Simulation summary

low-density a-InGaZnO₄ (ρ = 5.24 g/cm³), O atom (bonded to 2 In and 2 Zn; 2.70 Å from the defect) at an O vacancy holding one H (charge +1; as H on metal; the missing O was bonded to 1 In, 1 Ga and 1 Zn; nearest metals Zn at 1.8 Å, In at 2.0 Å, Ga at 2.8 Å, Zn at 3.0 Å and Zn at 3.3 Å); LAK on r²SCAN geometries (remark: such values missed their lab check; a learned potential made the glass; the structure isn't a minimum in HSE06); ¹⁷O NMR quadrupolar coupling parameter C_Q -1.60 MHz
clean (0001) facet of Ru, reaction HfCp(NMe2)3 → Hf(C5H5)(NMe2)2* + NMe2* (HfCp(NMe2)3 = (cyclopentadienyl)tris(dimethylamido)hafnium) at a full inhibitor layer of methanethiol (bound by MeSH → CH3S* + ½ H2; 6.3 per nm²), less one molecule per cell,, A = 1.57 nm², P = 10 Pa; transition-state theory on rev-vdW-DF2//r²SCAN+rVV10 (remark: not checked against measurements; the inhibitors move aside, over an unknown barrier; the product can fall back, so it assumes a further step that takes 1 s; with estimated vibrations); log10(net TOF / s⁻¹) at 150 °C, without competing reactions -38.4; log10(net TOF / s⁻¹) at 250 °C, without competing reactions -35.0; log10(net TOF / s⁻¹) at 350 °C, without competing reactions -32.6
initially bare Si0.5Ge0.5(100), with buckled dimers (p(2×2)), after adsorbing 0.8 HF per nm², 1.23 nm² cell; r²SCAN+rVV10 (remark: one random arrangement of the alloy); mean QTAIM (Bader) atomic charge of added F bonded to 1 Si -0.88 e; mean length of the F-Si bonds formed by added F with Si coordination number 1 1.612 Å
wurtzite AlN with Zn on 16.7% of the cation sites and Si on 16.7% of the cation sites, (0001) film at 0% biaxial strain, one quasi-random Al32Zn8Si8N48 cell; r²SCAN+rVV10; unit-cell volume per cation site 20.77 Å³; c/a 1.613; average internal parameter u 0.3792; mean in-plane stress (tensile positive) 0.0 GPa